DFT results

DFT-r2SCAN gives P63mc ZnO containing 2.6×10²¹ cm⁻³ of Sn_Zn substitutional defects (6.25% of Zn sites) (periodic charge-neutral doping, pristine r2SCAN lattice constants, SOC not included) (remark: not checked against measurements) a mean energy of the Sn p level in the conduction band (above the valence band edge) of 4.61 eV, a bottom of the Sn p level in the conduction band (above the valence band edge) of 4.42 eV, a top of the Sn p level in the conduction band (above the valence band edge) of 4.91 eV, a filling of the Sn p level in the conduction band of 0.0 % and a share on Sn of the Sn p level in the conduction band of 34 %.